Simulation summary

Crystal & Case & Functional & Remark & EA [eV] \\
\hline
InGa$_2$TeSe$_2$ & 2D form, in-plane uniaxial ε = +2%, ⊥ shortest lattice translation & GGA-PBEsol & doubtful & 4.08 \\
SnS$_2$ & 2D form & DFT-LDA & - & 5.42 \\
ordered In$_{0.5}$Ga$_{0.5}$S$_{0.5}$Se$_{0.5}$ & 2D form, in-plane ε$_{xx}$ = ε$_{yy}$ = -0.75% & r²SCAN & doubtful & 3.52 \\
Ge2SeTe & sheet, +3% uniaxial strain along a shortest lattice vector & DFT-LDA & doubtful & 4.03 \\
Ge₃TeSeS₄ & sheet & GGA-PBEsol & doubtful & 5.50 \\
MgI2 & sheet & GGA-PBEsol & - & 2.77 \\
SnGeS3 & sheet & DFT-LDA & - & 3.72 \\
CdBr$_2$ & 2D form & DFT-LDA & - & 4.11 \\
ZnBr$_2$ & 2D form & DFT-LDA & - & 3.64 \\
Ge2S3Se & sheet, on the lattice of Sn2S3Se & HSE & - & 5.81 \\
SnInBiTe$_4$ & 2D form, +2% uniaxial strain along the shortest lattice vector & AM05 & doubtful & 4.77 \\
SnSe & 2D form, in-plane ε$_{xx}$ = ε$_{yy}$ = +1.5% & WC & - & 3.60 \\
ordered W$_{0.5}$Mo$_{0.5}$S$_{1.5}$Te$_{0.5}$ & 2D form & r²SCAN & doubtful & 4.61 \\
Sb2S3 & sheet, +1.6% uniaxial strain along a shortest lattice vector, other dimensions held & DFT-LDA & - & 4.55 \\
ScGeBiTe$_4$ & 2D form, in-plane ε$_{xx}$ = ε$_{yy}$ = +3% & GGA-PBEsol & doubtful & 5.05 \\
TiS2 & sheet, +1% biaxial strain in its plane & r²SCAN & - & 5.74 \\
GeBiSbTe₄ & isolated sheet, isotropic in-plane strain of +1.2% & DFT-LDA & doubtful & 5.28 \\
Hg6TeS3Se2 & sheet, +1.6% biaxial strain in its plane & GGA-PBEsol & doubtful & 4.96 \\
ordered GaTe$_{0.25}$Se$_{0.25}$S$_{0.5}$ & 2D form, +1.5% uniaxial strain along the shortest lattice vector & HSE06+D3(BJ) & doubtful & 3.75 \\
ZrSnS$_2$Se$_2$ & 2D form, in-plane ε$_{xx}$ = ε$_{yy}$ = +1% & r2SCAN+rVV10 & doubtful & 6.30 \\
SnO & sheet & DFT-LDA & - & 2.78 \\
GeSb$_2$Te$_4$ & 2D form, -1% uniaxial strain along the shortest lattice vector & DFT-LDA & doubtful & 4.85 \\
ordered SnS$_{0.5}$Se$_{1.5}$ & 2D form & r²SCAN & doubtful & 5.33 \\
ordered SnS$_{1.5}$Se$_{0.5}$ & 2D form & DFT-LDA & - & 5.53 \\
WSSe & 2D form & DFT-LDA & doubtful & 4.19 \\
ScSb$_3$Se$_4$Te$_2$ & 2D form & GGA-PBEsol & doubtful & 4.81 \\
Sn$_2$PtS$_6$ & 2D form & HSEsol & - & 4.66 \\
InSiTe3 & sheet, -1.5% biaxial strain in its plane & HSE & - & 4.12 \\
Sn$_3$S$_4$Se$_2$ & 2D form, in-plane ε$_{xx}$ = ε$_{yy}$ = +3% & DFT-LDA & - & 5.67 \\
ScAlCl$_6$ & 2D form, in-plane ε$_{xx}$ = ε$_{yy}$ = +3% & HSE & - & 3.83 \\
CdSn$_5$O$_6$ & 2D form, in-plane ε$_{xx}$ = ε$_{yy}$ = -0.8% & WC & doubtful & 3.21 \\
Sn2SeTe & sheet & rev-vdW-DF2 & - & 3.82 \\